MnCoFe$_4$O$_8$ (manganese cobalt iron oxide) [F-43m, no. 216]; r2SCAN meta-GGA (remark: doubtful: it includes the strain energy of another functional's geometry); ΔH$_{mix}$ relative to CoFe$_2$O$_4$ (Fd-3m) and MnFe$_2$O$_4$ (Fd-3m) -106.7 meV per atom